Calculated properties

missing O atom near the interface of amorphous SiO<sub>2</sub> with amorphous InGaZnO<sub>4</sub>, site in the amorphous InGaZnO<sub>4</sub> film, 2.2 Å off interface 1, bonds to 1 gallium, 1 indium and 1 zinc by HISS (remark: one site in one model; shallow levels aren't counted; a lower structure may be missing) => stable charge with the Fermi level at the VBM of amorphous InGaZnO4 2 e, stable charge with the Fermi level at the CBM of amorphous InGaZnO4 0.00 e